{"formula": "Ni₄CoFe₂", "sg": "R3m", "xc": "MEAM (force field)", "elastic constant C44 [GPa]": 64.04, "Poisson's ratio (Hill average)": 0.321, "longitudinal speed of sound in a polycrystal [km/s]": 5.852, "transverse speed of sound in a polycrystal [km/s]": 3.003, "elastic Debye temperature [K]": 447.0}
{"formula": "Al₃Ga₂As₃Sb₂", "sg": "I4̄m2", "xc": "PET-MAD-S 1.6 (machine-learned potential)", "elastic constant C44 [GPa]": 45.24, "Poisson's ratio (Hill average)": 0.253, "Vickers hardness (empirical estimate) [GPa]": 5.284, "longitudinal speed of sound in a polycrystal [km/s]": 4.852, "transverse speed of sound in a polycrystal [km/s]": 2.789, "elastic Debye temperature [K]": 313.7}
{"formula": "Al₂AgLiSe₄", "sg": "I4̄", "xc": "PET-OMAD-S (machine-learned potential)", "elastic constant C44 [GPa]": 23.69, "Poisson's ratio (Hill average)": 0.335, "longitudinal speed of sound in a polycrystal [km/s]": 4.052, "transverse speed of sound in a polycrystal [km/s]": 2.020, "elastic Debye temperature [K]": 235.8}
{"formula": "Mg₃Ge₂", "sg": "P4₃2₁2", "xc": "MACE-MPA-0 (machine-learned potential)", "remark": "doubtful: it relaxed to a cell whose proportions differ from the given one's by over 8%", "elastic constant C44 [GPa]": 18.75, "Poisson's ratio (Hill average)": 0.409}
{"formula": "NiPd₄", "sg": "I4/mmm", "xc": "MEAM (force field)", "elastic constant C44 [GPa]": 76.78, "Poisson's ratio (Hill average)": 0.368, "longitudinal speed of sound in a polycrystal [km/s]": 4.825, "transverse speed of sound in a polycrystal [km/s]": 2.205, "elastic Debye temperature [K]": 306.5}
{"formula": "BaPdO3", "sg": "P63mc", "xc": "DFT-PBEsol", "elastic constant C44 [GPa]": 11.82, "Poisson's ratio (Hill average)": 0.324}
{"formula": "Hg₃STe₂", "sg": "I4̄m2", "xc": "DFT-PBEsol", "elastic constant C44 [GPa]": 18.23, "Poisson's ratio (Hill average)": 0.368, "longitudinal speed of sound in a polycrystal [km/s]": 2.870, "transverse speed of sound in a polycrystal [km/s]": 1.313, "elastic Debye temperature [K]": 139.6}
{"formula": "CuPt₄", "sg": "I4/m", "xc": "EAM (force field)", "elastic constant C44 [GPa]": 97.83, "Poisson's ratio (Hill average)": 0.376, "longitudinal speed of sound in a polycrystal [km/s]": 4.327, "transverse speed of sound in a polycrystal [km/s]": 1.929, "elastic Debye temperature [K]": 267.9}
{"formula": "AlCs₂H₄F", "sg": "P4/mmm", "xc": "DFT-PBEsol", "elastic constant C44 [GPa]": 17.49, "highest zone-centre vibration of the computed cell [cm⁻¹]": 1491, "energy of mixing from Cs2AlF5 and Cs2AlH5 in the P4/mmm structure [meV/atom]": 28.48, "Poisson's ratio (Hill average)": 0.225, "longitudinal speed of sound in a polycrystal [km/s]": 3.495, "transverse speed of sound in a polycrystal [km/s]": 2.082}
{"formula": "NiY₆Ge₂", "sg": "P6̄2m", "xc": "MACE-MPA-0 (machine-learned potential)", "elastic constant C44 [GPa]": 27.52, "highest zone-centre vibration of the computed cell [cm⁻¹]": 164.8, "Poisson's ratio (Hill average)": 0.333, "longitudinal speed of sound in a polycrystal [km/s]": 4.044, "transverse speed of sound in a polycrystal [km/s]": 2.026, "elastic Debye temperature [K]": 231.4}
{"formula": "SnPt₂Zr₂Si", "sg": "R3m", "xc": "DFT-r2SCAN", "elastic constant C44 [GPa]": 64.40, "Poisson's ratio (Hill average)": 0.305, "longitudinal speed of sound in a polycrystal [km/s]": 5.017, "transverse speed of sound in a polycrystal [km/s]": 2.659, "elastic Debye temperature [K]": 324.3}
{"formula": "CuZrGe", "sg": "P4/nmm", "xc": "PET-OMat-S (machine-learned potential)", "elastic constant C44 [GPa]": 74.29, "Poisson's ratio (Hill average)": 0.252, "longitudinal speed of sound in a polycrystal [km/s]": 5.524, "transverse speed of sound in a polycrystal [km/s]": 3.182, "elastic Debye temperature [K]": 413.1}
{"formula": "Zn₅PdPt₄", "sg": "P4/mmm", "xc": "PET-MAD-S 1.6 (machine-learned potential)", "elastic constant C44 [GPa]": 92.63, "Poisson's ratio (Hill average)": 0.336, "longitudinal speed of sound in a polycrystal [km/s]": 4.181, "transverse speed of sound in a polycrystal [km/s]": 2.080, "elastic Debye temperature [K]": 287.5}
{"formula": "ZnHg₂CdS₄", "sg": "P3m1", "xc": "DFT-PBEsol", "elastic constant C44 [GPa]": 16.30, "Poisson's ratio (Hill average)": 0.365, "longitudinal speed of sound in a polycrystal [km/s]": 3.760, "transverse speed of sound in a polycrystal [km/s]": 1.733, "elastic Debye temperature [K]": 202.7}
{"formula": "Al₁₁Cu₅", "sg": "P4mm", "xc": "PET-MAD-S 1.6 (machine-learned potential)", "elastic constant C44 [GPa]": 42.13, "Poisson's ratio (Hill average)": 0.293}
{"formula": "Mo₄W₃Ta₂", "sg": "P3̄m1", "xc": "DFT-PBEsol", "elastic constant C44 [GPa]": 146.2, "Poisson's ratio (Hill average)": 0.304, "longitudinal speed of sound in a polycrystal [km/s]": 5.472, "transverse speed of sound in a polycrystal [km/s]": 2.905, "elastic Debye temperature [K]": 384.6}